MgCdZn6O8 (space group P3m1), neutral Mg-on-Zn antisite (site 1 of 2), 32-atom cell, from the pure elements by HSE06 (remark: doubtful: it includes the strain energy of another functional's geometry) → E_form -2.3 eV
TiMoSiC3 (space group P3m1), neutral C-on-Si antisite (site 1 of 2), 48-atom cell, from the pure elements by HSE06 (remark: doubtful: it includes the strain energy of another functional's geometry) → E_form 5.4 eV
ZrPdSb (space group Pnma), neutral Pd vacancy, 24-atom host supercell, chemical potentials taken from the elemental phases by PBEsol → E_form 1.0 eV
ordered ZnS0.6Te0.4 (space group Cm), neutral Te on the Zn site (site 2 of 5), 30-atom host supercell, chemical potentials taken from the elemental phases by HSE06 → E_form 3.5 eV
Nb2CrPt9 (space group P4/mmm), neutral Nb vacancy, 24-atom host supercell, chemical potentials taken from the elemental phases by PBEsol → E_form 2.7 eV
Se (space group P2_12_12_1), neutral Li in an interstitial position, 32-atom host supercell, chemical potentials taken from the elemental phases by HSE06+D3(BJ) (remark: doubtful: it includes the strain energy of another functional's geometry) → E_form -1.2 eV
HfTi2Si2 (space group P4/mbm), neutral Hf on the Ti site, 30-atom host supercell, chemical potentials taken from the elemental phases by r2SCAN+SOC (remark: doubtful: it includes the strain energy of another functional's geometry) → E_form 0.0 eV
Fe4PtPd3 (space group Cmmm), neutral Pd vacancy (site 2 of 3), 32-atom host supercell, chemical potentials taken from the elemental phases by r²SCAN (remark: doubtful: it includes the strain energy of another functional's geometry) → E_form 1.8 eV